Computed values

We ran PBEsol0 on ordered Ga<sub>2</sub>Si<sub>0.5</sub>Ge<sub>1.5</sub>O<sub>7</sub> (R-3m) and found that its computed band gap is 3.46 eV.

We ran HSE06 hybrid DFT on ordered NbAs<sub>0.125</sub>P<sub>0.875</sub> (Cmm2) ((010) in-plane biaxial strain of +0.8%) and found that its volume is 16.0 Å³/atom.

When RbZnAuS<sub>2</sub> (Cmme) is calculated with GGA-PBEsol, the bulk modulus is 25 GPa.

We ran GGA-PBEsol on RbAgSc<sub>2</sub>S<sub>4</sub> (P-6m2) (same cell size and shape as RbKSc<sub>2</sub>S<sub>4</sub>) (remark: without LO-TO splitting) and found that its top optical phonon is 345 cm-1.

When CsRb<sub>2</sub>Ir<sub>3</sub>Se<sub>6</sub> (Cm) is calculated with HSE06 hybrid DFT (remark: without LO-TO splitting), the top optical phonon is 227 cm-1.

When InAl<sub>3</sub>N<sub>3</sub>Sb (Pm) is calculated with DFT-LDA, the density of states within about 0.2 eV of the Fermi level is 0.160 states/eV per atom.

We ran HSE06+D3(BJ) on C<sub>5</sub>P<sub>4</sub> (R3c) (under an applied pressure of 0.5 GPa) and found that its computed smallest direct gap is 3.371 eV.

When Sr2LuWO6 (C2/m) (+6.75% shear strain between [100] and [010]) is calculated with r2SCAN meta-GGA, the mean distance to the nearest neighbour is 2.102 Å, the shortest distance from Lu to its first shell of neighbours is 2.164 Å and the longest distance from Lu to its first shell of neighbours is 2.205 Å.